First-principles data

At the PBE0-D3(BJ)//ωB97X-D3(BJ) level, the gas-phase dissociative electron attachment e⁻ + Te(CF3)2 → Te(CF3) + CF3⁻ (remark: not checked against measurements) shows a thermodynamic energy threshold E$_{thr}$ at 0 K of 0.58 eV.
At the PBE0-D3(BJ)//ωB97X-D3(BJ) level, the process ICl$_{3}$(g) + e⁻ → ICl$_{2}$(g) + Cl⁺(g) + 2e⁻ (remark: not checked against measurements) shows a thermodynamic energy threshold E$_{thr}$ at 0 K of 14.58 eV.
According to ωB97M-V//ωB97X-D3(BJ), the gas-phase dissociative electron attachment e⁻ + BH2(OSiMe3) → BH(OSiMe3) + H⁻ (remark: not checked against measurements) has a thermodynamic energy threshold E$_{thr}$ at 0 K of 3.62 eV.
According to r²SCAN-D4//ωB97X-D3(BJ), dissociative electron attachment to gas-phase TaFCl$_{4}$ yielding F⁻ and TaCl$_{4}$ (remark: not checked against measurements) has a thermodynamic energy threshold E$_{thr}$ at 0 K of 2.22 eV.
According to ωB97M-V//ωB97X-D3(BJ), the gas-phase dissociative ionization e⁻ + SnMe3I → SnMe3⁺ + I + 2 e⁻ (remark: not checked against measurements) has a thermodynamic energy threshold E$_{thr}$ at 0 K of 9.30 eV.
At the ωB97M-V//ωB97X-D3(BJ) level, the gas-phase electron-impact dissociative ionization Ir(OAc)$_{2}$ + e⁻ → OAc⁺ (rearranged) + Ir(OAc) + 2e⁻ (remark: not checked against measurements; a ground state's spin is unsure) shows a thermodynamic energy threshold E$_{thr}$ at 0 K of 12.72 eV.
According to ωB97M-V//ωB97X-D3(BJ), the gas-phase dissociative ionization e⁻ + SeO2Br → SeOBr + O⁺ + 2 e⁻ (remark: not checked against measurements) has a thermodynamic energy threshold E$_{thr}$ at 0 K of 16.13 eV.
At the r²SCAN-D4//ωB97X-D3(BJ) level, the gas-phase dissociative electron attachment e⁻ + GaMeF → GaF + CH3⁻ (remark: not checked against measurements) shows a thermodynamic energy threshold E$_{thr}$ at 0 K of 0.88 eV.
According to ωB97M-V//ωB97X-D3(BJ), the gas-phase ion-pair formation e⁻ + CFClBrI → CFBrI⁺ + Cl⁻ + e⁻ (remark: not checked against measurements) has a thermodynamic energy threshold E$_{thr}$ at 0 K of 7.39 eV.
At the B2GP-PLYP-D3(BJ)//ωB97X-D3(BJ) level, the electron-induced dipolar dissociation of gaseous Nb(NH$_{2}$)$_{2}$ into Nb(NH$_{2}$)⁺ and NH$_{2}$⁻ (remark: not checked against measurements) shows a thermodynamic energy threshold E$_{thr}$ at 0 K of 9.94 eV.
At the CCSD(T)//ωB97X-D3(BJ) level, S⁻ production from gas-phase SF by electron attachment with F atom loss (remark: not checked against measurements) shows a thermodynamic energy threshold E$_{thr}$ at 0 K of 1.52 eV.
According to PBE0-D3(BJ)//ωB97X-D3(BJ), the gas-phase dissociative ionization e⁻ + CHF2CF2CH2F → CHF2CF2CH2 + F⁺ + 2 e⁻ (parent molecule: 1,1,2,2,3-pentafluoropropane) has a thermodynamic energy threshold E$_{thr}$ at 0 K of 21.98 eV.
According to PBE0-D3(BJ)//ωB97X-D3(BJ), ion-pair production in the gas phase (e + ZrFCl$_{3}$ → ZrCl$_{3}$⁺ + F⁻ + e) (remark: not checked against measurements) has a thermodynamic energy threshold E$_{thr}$ at 0 K of 10.96 eV.
According to PBE0-D3(BJ)//ωB97X-D3(BJ), gas-phase negative ion formation via e⁻ + SiHFI$_{2}$ → SiHI$_{2}$⁻ + F (remark: not checked against measurements) has a thermodynamic energy threshold E$_{thr}$ at 0 K of 3.37 eV.
According to r²SCAN-D4//ωB97X-D3(BJ), the gas-phase ion-pair formation e⁻ + SnCl2(NEtMe) → SnCl2⁻ + NEtMe⁺ (rearranged) + e⁻ (remark: not checked against measurements) has a thermodynamic energy threshold E$_{thr}$ at 0 K of 4.80 eV.
At the r²SCAN-D4//ωB97X-D3(BJ) level, the gas-phase ion-pair formation e⁻ + BMeEt → BEt⁺ (rearranged) + CH3⁻ + e⁻ (remark: not checked against measurements) shows a thermodynamic energy threshold E$_{thr}$ at 0 K of 11.59 eV.